Calculated properties

crystal  space group  system  method  result
La3ONSe2  C2/m  at 300 K  r2SCAN meta-GGA  median speed (heat carriers along the best direction) 1.6 km/s; median lifetime (heat carriers along the best direction) 7.7 ps
Li2B4O7  I4_1cd  n-type carriers  r2SCAN + SOC  Seebeck coefficient at 600 K (doping 1e+18 per cm³) -534 μV/K; Seebeck coefficient at 600 K (doping 1e+19 per cm³) -337 μV/K; Seebeck coefficient at 600 K (doping 1e+20 per cm³) -154 μV/K; Seebeck coefficient at 600 K (doping 1e+21 per cm³) -42 μV/K